DFT results

- Tl2Hg3S4 (thallium mercury sulfide) (space group C2/c), at 300 kelvin: r2SCAN+rVV10 lattice thermal conductivity (a) 0.53 W/(m K), lattice thermal conductivity (b) 0.61 W/(m K), lattice thermal conductivity (c) 0.45 W/(m K)
- Ru-In compound RuIn3 (space group P42/mnm), at 600 kelvin: r2SCAN lattice thermal conductivity (a) 2.0 W/(m K), lattice thermal conductivity (b) 2.0 W/(m K), lattice thermal conductivity (c) 1.7 W/(m K)
- Sr2Zn2O2TeS (space group P3m1), at 300 K: r2SCAN lattice thermal conductivity (a) 4.0 W/(m K), lattice thermal conductivity (b) 4.0 W/(m K), lattice thermal conductivity (c) 2.0 W/(m K)
- BaGd2S4 (space group Pnma), at 600 K: r2SCAN+rVV10 lattice thermal conductivity 1.6 W/(m K), isotopically pure lattice thermal conductivity 1.6 W/(m K), lattice thermal conductivity in 100 nm grains 1.3 W/(m K), lattice thermal diffusivity 1.0 mm²/s, isochoric heat capacity 1.57 MJ/(m³ K), heat capacity weighted anharmonic linewidth percent of frequency 3.9
- pyroxene SrMnGe2O6, at 300 kelvin: r2SCAN+U lattice thermal conductivity 4.5 W/(m K), isotopically pure lattice thermal conductivity 4.6 W/(m K), lattice thermal conductivity in 100 nm grains 3.2 W/(m K), lattice thermal diffusivity 1.9 mm²/s, isochoric heat capacity 2.42 MJ/(m³ K), heat capacity weighted anharmonic linewidth percent of frequency 2.0
- LaYO2Te (space group I4mm), at 300 kelvin: r2SCAN lattice thermal conductivity 5.3 W/(m K), isotopically pure lattice thermal conductivity 5.3 W/(m K), lattice thermal conductivity in 100 nm grains 4.1 W/(m K), lattice thermal diffusivity 3.0 mm²/s, isochoric heat capacity 1.74 MJ/(m³ K), heat capacity weighted anharmonic linewidth percent of frequency 1.9
- Ba-Bi compound Ba5Bi3 (space group P63/mcm), at 300 kelvin: r2SCAN+rVV10 lattice thermal conductivity 0.54 W/(m K), isotopically pure lattice thermal conductivity 0.54 W/(m K), lattice thermal conductivity in 100 nm grains 0.50 W/(m K), lattice thermal diffusivity 0.58 mm²/s, isochoric heat capacity 0.93 MJ/(m³ K), heat capacity weighted anharmonic linewidth percent of frequency 3.8
- ZnInRhO4 (zinc indium rhodium oxide) (space group Imma), at 600 kelvin: r2SCAN lattice thermal conductivity (a) 11 W/(m K), lattice thermal conductivity (b) 9.0 W/(m K), lattice thermal conductivity (c) 9.1 W/(m K)
- RbLiU2S5 (rubidium lithium uranium sulfide) (space group I4/mcm), at 300 kelvin: r2SCAN lattice thermal conductivity (a) 2.2 W/(m K), lattice thermal conductivity (b) 2.2 W/(m K), lattice thermal conductivity (c) 1.3 W/(m K)
- BaGa2Te2S2 (space group Cccm), at 300 kelvin: r2SCAN+rVV10 lattice thermal conductivity 1.5 W/(m K), isotopically pure lattice thermal conductivity 1.5 W/(m K), lattice thermal conductivity in 100 nm grains 1.2 W/(m K), lattice thermal diffusivity 1.2 mm²/s, isochoric heat capacity 1.26 MJ/(m³ K), heat capacity weighted anharmonic linewidth percent of frequency 2.0
- Mg2TiSnO6 (magnesium titanium tin oxide) (space group R3), at 300 kelvin: r2SCAN lattice thermal conductivity (a) 10 W/(m K), lattice thermal conductivity (b) 10 W/(m K), lattice thermal conductivity (c) 11 W/(m K)
- LaOBr (space group P4/nmm), at 600 kelvin: r2SCAN lattice thermal conductivity 2.5 W/(m K), isotopically pure lattice thermal conductivity 2.5 W/(m K), lattice thermal conductivity in 100 nm grains 2.2 W/(m K), lattice thermal diffusivity 1.3 mm²/s, isochoric heat capacity 1.84 MJ/(m³ K), heat capacity weighted anharmonic linewidth percent of frequency 4.4
- Fe3TeO8 (space group P2), at 300 kelvin: r2SCAN+U lattice thermal conductivity (a) 11 W/(m K), lattice thermal conductivity (b) 9.2 W/(m K), lattice thermal conductivity (c) 13 W/(m K)
- Ca2Zr3O8 (calcium zirconium oxide) (space group C2/m), at 300 kelvin: r2SCAN lattice thermal conductivity (a) 5.0 W/(m K), lattice thermal conductivity (b) 6.8 W/(m K), lattice thermal conductivity (c) 7.4 W/(m K)
- BiAlRuO6 (bismuth aluminum ruthenium oxide) (space group P42nm), at 300 kelvin: r2SCAN lattice thermal conductivity 12 W/(m K), isotopically pure lattice thermal conductivity 12 W/(m K), lattice thermal conductivity in 100 nm grains 6.5 W/(m K), lattice thermal diffusivity 4.4 mm²/s, isochoric heat capacity 2.75 MJ/(m³ K), heat capacity weighted anharmonic linewidth percent of frequency 1.2
- CaTeO4 (space group Pbcn), at 600 kelvin: r2SCAN lattice thermal conductivity 2.9 W/(m K), isotopically pure lattice thermal conductivity 2.9 W/(m K), lattice thermal conductivity in 100 nm grains 2.2 W/(m K), lattice thermal diffusivity 1.1 mm²/s, isochoric heat capacity 2.74 MJ/(m³ K), heat capacity weighted anharmonic linewidth percent of frequency 3.3
- MgPtF6 (magnesium platinum fluoride) (space group R-3), at 600 kelvin: r2SCAN lattice thermal conductivity (a) 4.3 W/(m K), lattice thermal conductivity (b) 4.3 W/(m K), lattice thermal conductivity (c) 5.9 W/(m K)
- SrMnP2O7 (space group P21/c), at 600 kelvin: r2SCAN+U lattice thermal conductivity 1.4 W/(m K), isotopically pure lattice thermal conductivity 1.4 W/(m K), lattice thermal conductivity in 100 nm grains 1.3 W/(m K), lattice thermal diffusivity 0.50 mm²/s, isochoric heat capacity 2.73 MJ/(m³ K), heat capacity weighted anharmonic linewidth percent of frequency 5.0
- Na4TiO4 (sodium titanium oxide) (space group P-1), at 600 kelvin: r2SCAN lattice thermal conductivity 2.1 W/(m K), isotopically pure lattice thermal conductivity 2.1 W/(m K), lattice thermal conductivity in 100 nm grains 1.9 W/(m K), lattice thermal diffusivity 0.76 mm²/s, isochoric heat capacity 2.81 MJ/(m³ K), heat capacity weighted anharmonic linewidth percent of frequency 6.7
- YAgHfS4 (yttrium silver hafnium sulfide) (space group Imma), at 600 kelvin: r2SCAN lattice thermal conductivity (a) 1.2 W/(m K), lattice thermal conductivity (b) 0.99 W/(m K), lattice thermal conductivity (c) 0.98 W/(m K)
- SrCaF4 (strontium calcium fluoride) (space group P4/mmm), at 600 kelvin: r2SCAN lattice thermal conductivity (a) 3.1 W/(m K), lattice thermal conductivity (b) 3.1 W/(m K), lattice thermal conductivity (c) 2.4 W/(m K)
- ZnInF6 (zinc indium fluoride) (space group R-3), at 300 kelvin: r2SCAN lattice thermal conductivity 4.2 W/(m K), isotopically pure lattice thermal conductivity 4.2 W/(m K), lattice thermal conductivity in 100 nm grains 3.3 W/(m K), lattice thermal diffusivity 1.5 mm²/s, isochoric heat capacity 2.76 MJ/(m³ K), heat capacity weighted anharmonic linewidth percent of frequency 4.9
- Sr2FeCrAsO3 (space group P4/nmm), at 600 kelvin: r2SCAN lattice thermal conductivity (a) 3.5 W/(m K), lattice thermal conductivity (b) 3.5 W/(m K), lattice thermal conductivity (c) 1.7 W/(m K)
- CsGa3S5 (space group P21/c), at 300 K: r2SCAN+rVV10 lattice thermal conductivity (a) 0.60 W/(m K), lattice thermal conductivity (b) 1.0 W/(m K), lattice thermal conductivity (c) 1.3 W/(m K)